Computed values

crystal	system	method	remark	result
gas-phase reaction Si(NEt2)(OMe)3 → Si(NHEt)(OMe)3 + C2H4	-	CCSD(T)//PBE0-D3(BJ)	not checked against measurements	activation enthalpy at 298 K (one step) 286.3 kJ/mol
gas-phase reaction Mo(cyclo[CH2CHCHCHCHCHCH])(CO)2 + Si(OH)(NH2)3 → MoH(cyclo[CH2CHCHCHCHCHCH])(OSi(NH2)3)(CO)2	second reactant: a molecular model of a silanol on nitride; surface modeled: silicon nitride	r2SCAN-D4//ωB97X-D3(BJ)	not checked against measurements	activation enthalpy at 298 K (from separated reactants, singlet path) -16.2 kJ/mol
the gas-phase reaction ZnMe(OtBu) → ZnMe(OH) + Me2C=CH2	-	r2SCAN-D4//PBE0-D3(BJ)	not checked against measurements	activation enthalpy at 298 K (one step) 230.5 kJ/mol
vapor-phase conversion of SnCl4 to Sn(N(CH3)2)Cl3 by ligand exchange with SiH3N(CH3)2 (byproduct SiH3Cl)	-	ωB97M-V//ωB97X-D3(BJ)	not checked against measurements	activation enthalpy at 298 K (from separated reactants, singlet path) 27.6 kJ/mol
gas-phase reaction Si(OEt)4 → SiH(OEt)3 + MeCHO	-	r2SCAN-D4//PBE0-D3(BJ)	not checked against measurements	activation enthalpy at 298 K (one step) 283.7 kJ/mol
the gas-phase reaction MoOF4 + SiH(OSiH3)3 → Mo(Si(OSiH3)3)(OH)F4	second reactant: a molecular model of a hydride; surface modeled: silica	r2SCAN-D4//ωB97X-D3(BJ)	not checked against measurements	activation enthalpy at 298 K (from separated reactants, singlet path) 201.0 kJ/mol
gas-phase reaction NiCp2 + NH3 → NiCp(NH2) + CpH	-	ωB97M-V//PBE0-D3(BJ)	not checked against measurements; the barrier from the reactants' complex may be much higher	activation enthalpy at 298 K (one step, from separated reactants) 137.2 kJ/mol; Gibbs energy of activation at 298 K and 1 bar (one step, from separated reactants) 174 kJ/mol; Gibbs energy of activation at 500 K and 1 bar (one step, from separated reactants) 202 kJ/mol; Gibbs energy of activation at 700 K and 1 bar (one step, from separated reactants) 229 kJ/mol
metathesis reaction MoOCl4 + SiH2I2 → MoOCl3I + SiH2ClI in the gas phase	-	PBE0-D3(BJ)//ωB97X-D3(BJ)	not checked against measurements	activation enthalpy at 298 K (from separated reactants, singlet path) 60.9 kJ/mol
gas-phase reaction GaH2(NEt2) → GaH3 + EtN=CHMe	-	ωB97M-V//PBE0-D3(BJ)	not checked against measurements	activation enthalpy at 298 K (one step) 138.1 kJ/mol; Gibbs energy of activation at 298 K and 1 bar (one step) 141 kJ/mol; Gibbs energy of activation at 500 K and 1 bar (one step) 141 kJ/mol; Gibbs energy of activation at 700 K and 1 bar (one step) 141 kJ/mol
gas-phase reaction AlH(CH3)Cl → Al(CH2)Cl + H2	-	ωB97M-V//PBE0-D3(BJ) in PySCF	this method missed its lab check on main-group barriers	activation enthalpy at 298 K (one step) 316.2 kJ/mol
the gas-phase reaction SnH3(NHtBu) → SnH3(NH2) + Me2C=CH2	-	ωB97M(2)//PBE0-D3(BJ)	not checked against measurements	activation enthalpy at 298 K (one step) 275.6 kJ/mol
homogeneous gas-phase protolytic reaction between WOCl4 and CH3OH producing WO(CH3O)Cl3 and HCl	-	r2SCAN-D4//ωB97X-D3(BJ)	the same calculation in ωB97M-V missed its lab check on activation energies	activation enthalpy at 298 K (from separated reactants, singlet path) -17.1 kJ/mol
gas-phase oxidative addition Rh(MeCp) + NH3 → RhH(MeCp)(NH2)	-	PBE0-D3(BJ)//ωB97X-D3(BJ)	the same calculation in ωB97M-V missed its lab check on activation energies	activation enthalpy at 298 K (from separated reactants, singlet path) 12.8 kJ/mol
formation of RuH(OH)F4 from RuOF4 and H2 via gas-phase addition	-	PW6B95-D3(BJ)//ωB97X-D3(BJ)	not checked against measurements; spin-contaminated	activation enthalpy at 298 K (from separated reactants, singlet path) 201.6 kJ/mol
the gas-phase addition MoO2F2 + H2 → MoH(O)(OH)F2	-	ωB97M-V//ωB97X-D3(BJ)	not checked against measurements	activation enthalpy at 298 K (from separated reactants, singlet path) 158.5 kJ/mol
gas-phase reaction MoCl5 + Si(CH3)(OSiH3)3 → Mo(CH3)Cl4 + SiCl(OSiH3)3	second reactant: a molecular model of a methyl; surface modeled: a low-k organosilicate	PW6B95-D3(BJ)//ωB97X-D3(BJ)	not checked against measurements	activation enthalpy at 298 K (from separated reactants, doublet path) 133.2 kJ/mol